Calculated properties

HSE06 gives Mg2 S3 Se1 Sn2 (R-3m, No. 166) a computed smallest direct gap of 0.989 eV.